DFT results

Q: What does r²SCAN give for PdZrSi (Pnma)?
A: The shear modulus μ is 98 GPa and the E is 246 GPa.